Calculated properties

Mg3CdAsSe2I (P1) / PET-OMat-S (machine-learned potential) / volume: 30 Å³ per atom
trigonal KCaBiI6 (P312), (11-20) slab, 3.9 Å thick layer / PET-OMAD-S (machine-learned potential) / surface energy: 0.2 J/m²